Simulation summary

Formula	Space group	System	Method	Remark	CBM effective mass [m₀]
CsBe2I5	C2	-	DFT-HSE06	-	0.41
β-lead(II) oxide	-	+3.6% biaxial strain in the (100) plane	revTPSS	-	0.35
calcium zinc oxide (CaZn2O3)	#71	on the lattice of SrZn2O3	DFT (LDA)	-	0.25
magnesium titanium chloride (MgTiCl6)	#143	-	mBEEF	-	4.28
C36H30Te6	P-1	-	DFT-PBEsol	doubtful	2.92
C6Al2Cl10N2Te4	#2	-	r2SCAN+rVV10	doubtful	1.37
C16H11IS	P1	-	rVV10	doubtful	3.17
C5H12Se4	#82	-	r2SCAN+rVV10	-	1.15
Pb2Mg5S4Se3	#160	on the lattice of Hg2Mg5S4Se3	DFT-r2SCAN	-	0.88
PbZnSSe	R3m	at 1 GPa	r2SCAN+rVV10	-	0.63
CuS2TaO7	#63	-	r2SCAN+D3(BJ)	doubtful	2.14
lead titanium tin oxide (PbTi2SnO6)	#38	-1.5% uniaxial strain along [100], other dimensions held	DFT-HSE06	doubtful	1.25
barium bismuth hafnium oxide (BaBi2HfO6)	#146	+1.5% shear strain between [0001] and [1-100]	DFT-PBEsol	doubtful	0.84
wurtzite lithium bromide	-	-	DFT-r2SCAN	-	0.41
2H-tin disulfide	#164	+1.2% shear strain between [1-100] and [11-20]	DFT (LDA)	doubtful	0.42
beryllium lead sulfide (BePb3S4)	#121	-	GLLB-SC	-	0.94